At the DFT (r2SCAN) level, CsLiSnS2 [C2/m] shows an average distance d_avg from Cs to the 8 nearest atoms of 3.754 Å.